Calculated properties

formula, space group, system, theory, remark, result
Sc5InN6, C2/m, -, PET-MAD-S 1.6 (machine-learned potential), without LO-TO splitting, highest-frequency Γ mode without LO–TO splitting 620 cm⁻¹
InScN₂, "Cm, no. 8", uniaxial strain ε = -0.75% along [010], PET-MAD-S 1.6+D3(BJ) (machine-learned potential), -, cell volume per atom 12 A^3/atom
SnSeS, -, "2D sheet, ε_biax = +0.75% in plane", PBEsol, -, IP 6.3 eV
Ba2HfNbO6, P4/mmm, -, PBEsol, -, density of states N(E) averaged over approximately EF ± 0.2 eV 0.217 states/eV per atom